| Compound | Symmetry | System | Theory | Remark | γ_surf [J/m^2] |
|---|---|---|---|---|---|
| MnBe3 | P4/mmm | (212) surface | DFT-r2SCAN | - | 2.69 |
| Cs2PtTe2 (001) | Immm | - | r²SCAN+rVV10 | - | 0.45 |
| SrSmFeO4 (001) | I4mm | - | DFT-r2SCAN | may be polar | 1.07 |
| SrLuCuSe3 (010) | Cmcm | - | DFT-r2SCAN | - | 0.66 |
| MgCuSn (331) | F-43m | - | DFT-r2SCAN | - | 1.03 |
| Li5MoO5 | C2/m | (001) surface | DFT-r2SCAN | - | 0.77 |
| CaY2Ge4O12 (310) | P4/nbm | - | r²SCAN+rVV10 | perhaps lowered by a distortion | 1.29 |
| CaUPt2Ge2 (121) | Imm2 | - | DFT-r2SCAN | - | 1.15 |
| Ca2NdNbO6 (11-3) | Pc | - | DFT-r2SCAN | - | 1.20 |
| HgIn2S4 thiospinel (311) | - | - | DFT-r2SCAN | - | 0.48 |
| Hg2InBi5 | Cm | (31-1) surface | r²SCAN+rVV10 | perhaps lowered by a distortion | 0.44 |
| ThCu4Al8 | I4/mmm | (100) surface | DFT-r2SCAN | - | 1.09 |
| Co2Ge3 (31-3) | C2/c | - | DFT-r2SCAN | - | 1.27 |
| Y2B4C (411) | Pbam | - | DFT-r2SCAN | - | 1.69 |
| Lu6TeO12 (0001) | R-3 | - | DFT-r2SCAN | - | 1.02 |
| HgGeN2 (320) | Pna21 | - | DFT-r2SCAN | may be polar | 1.18 |
| Cr2SiB2 (061) | Cmmm | spin-paired calculation | DFT-r2SCAN | - | 2.43 |
| SrAu8Bi3 | R3m | (0001) surface | r²SCAN+rVV10 | - | 0.91 |
| Sn3Te2Se (310) | Pnma | - | r²SCAN+rVV10 | - | 0.36 |
| Li3ZnNb4O12 | P1 | (010) surface | DFT-r2SCAN | - | 1.27 |
| HfZr5N6 (10-1) | C2/m | - | DFT-r2SCAN | - | 1.59 |
| CaZrTi2O7 | P-1 | (111) surface | r²SCAN+rVV10 | - | 0.96 |
| ZnTi5N6 (10-1) | C2/m | - | DFT-r2SCAN | - | 1.33 |
| Y3IrO6 (0001) | R-3 | - | DFT-r2SCAN | may be polar | 1.33 |
| Zr2Co3Ga (11-23) | P63/mmc | - | DFT-r2SCAN | - | 2.14 |
| ReAlGe (001) | P4/nmm | - | DFT-r2SCAN | - | 1.55 |
| FeCo3Al2 (110) | P4/mmm | - | DFT-r2SCAN | - | 2.36 |
| orthorhombic Ca2Si (001) | Pnma | - | DFT-r2SCAN | - | 0.74 |
| Li2SrZn2Si2 | R-3m | (01-12) surface | DFT-r2SCAN | - | 0.60 |
| LaMoO3 (121) | Pnma | - | r²SCAN+U | - | 1.46 |
| Sr5Al6 | P-6m2 | (10-10) surface | DFT-r2SCAN | - | 0.72 |
| Mg2AuInS4 | Cm | (11-1) surface | DFT-r2SCAN | - | 0.39 |